Q: What does r²SCAN give for an In atom (bonded to 5 O; to 6 O without the defect; 2.35 Å from the defect) at an O vacancy (charge +2; the missing O was bonded to 2 In, 1 Ga and 1 Zn; nearest metals In at 2.3 Å, In at 2.5 Å, Ga at 2.5 Å, Zn at 2.5 Å and In at 3.3 Å) in amorphous In-Ga-Zn oxide (In:Ga:Zn = 1:2:1) (remark: not checked against measurements; a learned potential made the glass; without the cell's charged background, about 0.2 eV higher per unit of positive charge; with the core hole its sign may differ)?
A: The initial-state chemical shift of the In 1s binding energy from its mean in the defect-free film is 0.43 eV and the ΔEB(In 1s, initial state) with respect to the same site in the defect-free cell is 0.74 eV.

Task: estimate the optB88-vdW//rev-vdW-DF2 result for the reaction MoO2(acac)2* → MoO2(acac)* + acac* on Mo(321) precovered with 5.4 Al per nm² (1.67 nm² cell, acac: acetylacetonate) (remark: the same calculation in rev-vdW-DF2 missed its lab check on clean surfaces' barriers; the barrier may be too high, as the path starts above the reactants' lowest state).
Answer: barrier height from the adsorbed reactant to the transition state 0.87 eV and transition-state energy referenced to the vapour-phase reactant -5.28 eV

Q: What does RPBE//rev-vdW-DF2 give for the CH₃C(CH₂)CH₃ adsorbate on the silicon-terminated (110) face of Mo₃Si already covered by 14.8 additional silicon atoms per square nanometer (surface cell area 1.35 nm²) (remark: the same calculation in rev-vdW-DF2 missed its lab check on clean surfaces; the surface itself rearranges; the layer rearranges into a higher form than its reference, and a lower one may exist; an adsorbed state may be short-lived; the layer has a lower arrangement that the search missed)?
A: The energy of adsorption (negative = exothermic) is -0.50 eV.

Task: estimate the r²SCAN result for a Zn atom (bonded to 4 O; 3.40 Å from the defect) at an O vacancy holding one H (charge -1; as H on metal; the missing O was bonded to 3 In and 1 Ga; nearest metals In at 2.2 Å, In at 2.6 Å, Ga at 2.7 Å, In at 2.8 Å and In at 3.3 Å) in amorphous In-Ga-Zn oxide (In:Ga:Zn = 5:1:6) (remark: such values missed their lab check; a learned potential made the glass; it may ionize in a larger cell; metals trap two of the electrons, and in HSE06 such forms are almost never as stable as charge +1).
Answer: QCC C_Q for Zn-67 -22.8 MHz and quadrupolar asymmetry parameter ηQ 0.62